compound  space group  case  theory  remark  result
β-Si3N4  P63/m  Al on Si's site next to C on Si's site, charge 0, spin 1/2, about C1 symmetry, nucleus: C with 3 N at 1.35 to 1.41 Å, part of the defect, 2.58 Å from the atom with the most spin  HSE  -  isotropic ¹³C hyperfine coupling constant 0.16 MHz; axial component b of the carbon-13 hyperfine tensor (A∥ = a + 2b) 0.78 MHz; site spin magnetisation (Voronoi-cell integration) -0.001 electrons
Be<sub>2</sub>Nb<sub>3</sub>  P4/mbm  -  RPBE  not checked against measurements  resistivity–mean free path product for transport along a, constant-λ approximation 10.9 ×10⁻¹⁶ Ω m²; (ρ₀λ)_c, constant mean free path 7.66 ×10⁻¹⁶ Ω m²; orientation-averaged ρ₀λ figure of merit in the constant-mean-free-path approximation 9.54 ×10⁻¹⁶ Ω m²
gaseous MoH2  -  name: molybdenum dihydride  ωB97M-V without VV10//ωB97X-D3(BJ)  not checked against measurements  α<sub>iso</sub> (static, electronic) 8.40 Å^3
the gas-phase reaction ScCl2(OtBu) → ScCl2 + OtBu  -  -  a collision-limit estimate on r²SCAN-D4//PBE0-D3(BJ)  not checked against measurements  upper bound on log10(k∞/s⁻¹) at 200 °C -35.0; upper bound on log10(k∞/s⁻¹) at 300 °C -25.7; upper bound on log10(k∞/s⁻¹) at 400 °C -19.1
RuCl₂(CO)₃* + H* → RuCl(CO)₃* + HCl* on Ru(0001)  -  -  harmonic transition-state theory on optB88-vdW//rev-vdW-DF2  the same calculation in rev-vdW-DF2 missed its lab check on barriers; only an estimate, as no saddle converged  log10 of the forward rate constant in s⁻¹ at 200 °C, per site at unit coverages -5.0; log10 of the forward rate constant in s⁻¹ at 300 °C, per site at unit coverages -1.8; log10 of the forward rate constant in s⁻¹ at 400 °C, per site at unit coverages 0.4; log10 of the backward rate constant in site⁻¹ s⁻¹ at 300 °C and unit coverages 8.0
antipolar Pbca phase of ZrO<sub>2</sub> with Al substituted on 6.25% of the cation sites and 1.56% of the O sites vacant for charge compensation  -  ε<sub>xx</sub> = ε<sub>yy</sub> = +3% referred to the polar phase's (001) plane, this phase's own lowest-energy orientation, one SQS realization, Zr<sub>30</sub>Al<sub>2</sub>O<sub>63</sub>  GGA-PBEsol  not checked against measurements  computed energy band gap (counting any defect levels) 3.50 eV
CNH<sub>2</sub> adsorbed on the Hf/N-terminated HfN(100) surface  -  -  rev-vdW-DF2  the program warned about an electronic state  q<sub>ads</sub> (Bader) -0.59 e; Δφ on adsorption at 1.03 nm² per adsorbate -0.15 eV; highest harmonic vibrational frequency of the adsorbate 3368 cm⁻¹
the gas-phase reaction P(NMe2)3 → P(NMe2)2 + NMe2  -  -  r²SCAN-D4//PBE0-D3(BJ)  not checked against measurements  bond-breaking enthalpy at 298 K 256.3 kJ mol⁻¹
a-InGaZnO<sub>4</sub> (cooling rate 3 K/ps)  -  In atom (bonded to 5 O; 3.73 Å from the defect) at interstitial H (charge -1; as H on metal; nearest metals Zn at 1.6 Å, Zn at 1.8 Å, Ga at 3.0 Å, Zn at 3.4 Å and Zn at 3.4 Å)  LAK on r²SCAN geometries  such values missed their lab check, which had only other elements; a learned potential made the glass; usually not the lowest form at this charge; includes a lasting rearrangement of the glass  ¹¹⁵In NMR quadrupolar coupling parameter C_Q 209 MHz
AbbA BaC-stacked antiparallel heterobilayer of PtSe<sub>2</sub> on GaSe  -  stacking sequence read from the bottom up, capital letters denote anions, lattice-matched by strain  LDA  not checked against measurements  interlayer distance between facing atomic planes 3.023 Å; potential step (top vacuum minus bottom vacuum) -136.5 mV; rigid-layer shear mode frequency 13.4 cm⁻¹; interlayer breathing mode frequency in the rigid-layer approximation 27.0 cm⁻¹
clean (001) surface of C54-TiSi<sub>2</sub>  -  reaction Hf(NMe2)4 → C8H23HfN4* + H* (by C-H scission; Hf(NMe2)4 = tetrakis(dimethylamido)hafnium) at a full inhibitor layer of butanal (bound by butanal → C4H7O* + H*; 3.8 per nm²), less one molecule per cell,, at a gas pressure of 10 Pa, in a 1.57 nm² simulation cell  transition-state theory on rev-vdW-DF2//r²SCAN+rVV10  not checked against measurements; a product has no bond to the surface, and might desorb; the inhibitors move aside, over an unknown barrier; the slab has a lower form; with estimated vibrations  log10(k_−1/s⁻¹) for the reverse step at 250 °C 10.4
amorphous HfO<sub>2</sub> with 6.7×10¹⁴ OH/cm²  -  reaction [C6H5N]H* + Hf(OtBu)4 → [C6H5N]Hf(OtBu)3* + tBuOH (Hf(OtBu)4 = tetrakis(tert-butoxo)hafnium) at a full inhibitor layer of aniline (bound by aniline + OH* → C6H6N* + H2O; 4.2 per nm²), slab cell with a surface area of 1.19 nm²  r²SCAN+rVV10  not checked against measurements; from a constrained structure, not a true saddle; one patch of a glass that a learned potential made; the products lie above the transition state  E<sub>TS</sub> − E(separated reactants) 1.84 eV
Ti(N(CH3)2)3 adsorbed on N/Ti-terminated TiN(100)  -  -  RPBE//rev-vdW-DF2  the same calculation in rev-vdW-DF2 missed its lab check  E<sub>form</sub> using solid Ti and CH<sub>4</sub>, NH<sub>3</sub> and H<sub>2</sub> gases as references 5.86 eV
perovskite SmScO3  -  stress-free, space group Pnma, pseudocubic axes a ≤ b ≤ c  r²SCAN+rVV10  this method missed its lab check  a-axis soft-mode frequency 144 cm⁻¹; soft-mode frequency along the b axis 171 cm⁻¹; polar soft-mode frequency ω<sub>SM</sub> along c 171 cm⁻¹; soft-mode dielectric strength normalised to the sum over all polar phonons (E ∥ a) 0.56; soft-mode fraction of the ionic dielectric constant along b 0.28; relative contribution of the soft mode to the lattice dielectric constant along c 0.28
RhH(CO)<sub>2</sub> adsorbed on the Al/Rh-terminated RhAl(110) surface  -  -  optB88-vdW//rev-vdW-DF2  the same calculation in rev-vdW-DF2 missed its lab check  E<sub>form</sub> using solid Rh and CH<sub>4</sub>, H<sub>2</sub>O and H<sub>2</sub> gases as references 2.02 eV
glassy phosphosilicate network of composition Si<sub>32</sub>P<sub>4</sub>O<sub>74</sub> with 0.125 P atoms per Si  -  reaction P=O + NH3 → P(NH2)-OH of one molecule with one P=O bond, for one 1.45 Å P=O bond chosen for a low-energy transition state, attacked P bonded to 4 O, double-bonded O to 1 P  r²SCAN on r²SCAN+rVV10 geometries  the same calculation in r2SCAN+rVV10 missed its lab check on reaction energies; the glass is a bond-switching model  reaction energy relative to the gas-phase molecule and the pristine glass (negative = exothermic) 0.62 eV
alpha-Ga2O3  R-3c  As on Ga's site, neutral, 1e20 defects/cm³, averaged over directions  HSE06 (partly with r²SCAN force constants) + T-matrix and Boltzmann transport  the same calculation in r2SCAN missed its lab check; may not be converged in the phonon mesh  lattice thermal conductivity at 300 K with defect scattering from the mass difference only 14.7 W/(m·K); κ<sub>lat</sub> at 300 K with the defect modeled as a pure force-constant perturbation 12.4 W/(m·K)
clean Si(100)-p(2×2) with buckled dimers  -  -  r²SCAN on r²SCAN+rVV10 geometries  -  high-frequency dielectric constant along the surface normal at the centre of a thin slab 13.0
aqueous Si(NH<sub>2</sub>)<sub>3</sub>-NHSi(CH<sub>3</sub>)<sub>3</sub> + H<sub>3</sub>PO<sub>4</sub> reaction (Si–N cleavage, SiCN cluster model)  -  with 3 extra explicit water molecules and 1 M etchant, via an associative route  PBE0-D3(BJ)/SMD//B3LYP-D4  this method missed its lab check  Gibbs free energy of intermediate 7 (adduct) relative to the separated reactants at 25 °C -106.2 kJ mol⁻¹; Gibbs energy of the eighth transition state relative to the separated reactants (H transfer, 25 °C) -69.9 kJ/mol; Gibbs energy of the eighth intermediate relative to the separated reactants (adduct, 25 °C) -80.1 kJ/mol; Gibbs energy of the ninth transition state relative to the separated reactants (Si-N breaks, 25 °C) -57.4 kJ/mol; Gibbs free energy change from the separated reactants to the product complex at 25 °C -123.4 kJ mol⁻¹
amorphous In-Ga oxide (In:Ga = 1:5)  -  O atom (bonded to 2 In and 2 Ga; 2.55 Å from the defect) at an O vacancy holding one H (charge +1; as H on metal; the missing O was bonded to 1 In and 3 Ga; nearest metals Ga at 2.0 Å, In at 2.3 Å, Ga at 2.4 Å, Ga at 2.9 Å and In at 3.6 Å)  HSE06 on r²SCAN geometries  such values missed their lab check; a learned potential made the glass  C_Q(¹⁷O) -3.63 MHz
PbAu<sub>2</sub>P<sub>2</sub>  Cmcm  r2SCAN cell and atomic positions, with b > c > a  r²SCAN  -  resistivity–mean free path product for transport along a, constant-λ approximation 13.1 ×10⁻¹⁶ Ω m²; b-axis ρ₀λ figure of merit in the constant-mean-free-path approximation 19.3 ×10⁻¹⁶ Ω m²; (ρ₀λ)_c, constant mean free path 16.2 ×10⁻¹⁶ Ω m²; product of bulk resistivity and electron mean free path ρ<sub>0λ</sub> (constant λ, conductivity averaged over directions) 15.8 ×10⁻¹⁶ Ω m²
Co(tmeda)Cl<sub>2</sub>* + Al(CH<sub>3</sub>)<sub>3</sub>* → Co(tmeda)Cl* + Al(CH<sub>3</sub>)<sub>3</sub>Cl* on the Al/Co-terminated CoAl(110) surface  -  tmeda: tetramethylethylenediamine  optB88-vdW//rev-vdW-DF2  the same calculation in rev-vdW-DF2 missed its lab check; the program warned about an electronic state; only an estimate, as no saddle converged; further bonds break past the saddle  activation energy relative to the separately adsorbed reactants 1.60 eV
threefold-coordinated Si atom (C_3≡Si•) near the interface of SiO<sub>2</sub> on polar 4H-SiC faces  -  0.8 Å into the 4H-SiC from interface 1, the Si face, (0001), of 4H-SiC against SiO2, total charge 0, reaction: Si-H + H2O → Si-OH + H2  RPBE + transition-state theory with a kT/h prefactor  one path at one site in one model; not checked against measurements  log10 of the forward rate constant (s⁻¹) from the ZPE-corrected barrier at 125 °C -8.9; log10 of the forward rate constant (s⁻¹) from the ZPE-corrected barrier at 400 °C 0.2; zero-point-corrected log10 of the reverse reaction rate in s⁻¹ at 125 °C -11.2; zero-point-corrected log10 of the reverse reaction rate in s⁻¹ at 400 °C -1.1
wurtzite Al<sub>0.67</sub>Sc<sub>0.33</sub>N(0001) film sandwiched between Ti-terminated TiN(111) electrodes under short-circuit conditions  -  8 cation planes thick, ordered alloy with zigzag chains of the rarer cation, rock-salt TiN strained to fit the film, single domain, with 1/3 N added for each outermost cation at its top interface, polarized toward the top interface, planes counted from the interface that the polarization points away from  r²SCAN+rVV10  not checked against measurements; the electrode is strained by up to 5.6%  out-of-plane polar shift between the cation and anion sublattices at cation layer 7 0.52 Å; out-of-plane polar shift between the cation and anion sublattices at cation layer 8 0.57 Å
amorphous indium-zinc oxide (1:2 In:Zn)  -  O atom (bonded to 1 In and 3 Zn; 2.99 Å from the defect) at interstitial H (charge -1; as a hydroxyl; nearest metals Zn at 2.5 Å, Zn at 2.5 Å, Zn at 2.6 Å, Zn at 2.6 Å and In at 2.7 Å)  HSE06 on r²SCAN geometries  such values missed their lab check; a learned potential made the glass; it may ionize in a larger cell; metals trap two of the electrons, and in HSE06 such forms are almost never as stable as charge +1  C_Q(¹⁷O) -1.64 MHz
uncovered (111) face of copper  -  Cl atom (in Cl5Si2; bonded to Si, and to Cu of the surface) of reacted Si2Cl6 (split into Cl5Si2 (on Cu) and Cl (on Cu)), coverage = 1.14/nm2  RPBE ΔSCF on r²SCAN+rVV10 geometries  not checked against measurements; other products may be lower  ΔBE(Cl 2p3/2) vs. Cl bonded to Si in Si<sub>2</sub>Cl<sub>6</sub>(g) (adsorbate-free surface work function Φ added) -2.09 eV
OH-terminated α-cristobalite SiO<sub>2</sub>(101) bearing 4.9 single Si–OH groups per square nanometer  -  Cl atom (bonded to Hf; accepting an H bond from O; Cl-Hf 2.41 Å; one of 2 alike) of intact adsorbed HfCl4, coverage = 0.61/nm2  PBEsol ΔSCF on r²SCAN+rVV10 geometries  not checked against measurements  Cl 2p3/2 XPS chemical shift referenced to the Cl atom bonded to Hf in the free HfCl<sub>4</sub> molecule -1.73 eV
the gas-phase dissociation ZrS → Zr + S  -  -  CCSD(T)//ωB97X-D3(BJ)  not checked against measurements; some of this molecule's thresholds have a large triples correction; a ground state's spin is unsure; an atom's spin-orbit lowering may be too small  0 K bond dissociation energy 5.56 eV
a free-standing (101) film of 5 cation layers cut from tetragonal (P42/nmc) Hf0.5Zr0.5O2  -  indexed on a 3.6 × 3.6 × 5.2 Å cell, Hf and Zr in alternate planes, with 2 × (O replaced by NH) on each face per 45 Å² cell  r²SCAN+rVV10  not checked against measurements; sensitive to the arrangement of H  mean bond distance of NH bridging 3 cations on the side with the lower vacuum level 2.33 Å; mean Bader charge on NH coordinated to 3 cations on the lower-vacuum-level side -1.24 e; average bond length of 3-fold coordinated O at the surface with the lower vacuum level 2.20 Å; mean Bader partial charge of O with cation coordination number 3 at the lower-vacuum-level termination -1.35 e; average bond length of 4-fold coordinated O at the surface with the lower vacuum level 2.21 Å; mean Bader partial charge of O with cation coordination number 4 at the lower-vacuum-level termination -1.34 e
amorphous Al<sub>2</sub>O<sub>3</sub> with 7.2×10¹⁴ OH/cm²  -  SiCl4 adsorbed, slab cell with a surface area of 1.11 nm²  ωB97M-V//r²SCAN+rVV10  not checked against measurements; includes a surface proton's move; one patch of a glass that a learned potential made; the slab has a lower form  molecular ΔE<sub>ads</sub> (negative for binding) -0.99 eV
the reaction C2H6* → C2H5* + H* on Si-terminated MnP-type RhSi(011) (axes b < a < c)  -  -  RPBE//rev-vdW-DF2  the reactant is unbound in this method, so this means little  E<sub>TS</sub> − E<sub>IS</sub>, with the adsorbed reactant as initial state 1.34 eV
orthorhombic Pca2_1 ZrO<sub>2</sub>:Ce with Ce on 6.25% of cation sites and the dopants put into adjacent cation planes in turn, the planes normal to the polar phase's c axis  -  zero stress, Zr<sub>30</sub>Ce<sub>2</sub>O<sub>64</sub> supercell, lowest-energy unconstrained polarization switching path found for 32 formula units  HSE06 on r²SCAN+rVV10 geometries  -  computed energy band gap (at the transition state) 4.00 eV